DFT results

r2SCAN predicts that H_{i}–V_{O} in wurtzite zinc oxide (space group P6_3mc) (charge +1, C3v symmetry, atom: the defect's H, with 3 Zn as neighbours) (remark: the H fills the vacancy) has an Einstein wavenumber ν̃_E in the stiffest direction with the remaining atoms held fixed of 882 cm⁻¹, an Einstein wavenumber along the intermediate principal axis (all other atoms fixed) of 868 cm⁻¹ and an Einstein wavenumber along the softest principal axis (all other atoms fixed) of 688 cm⁻¹.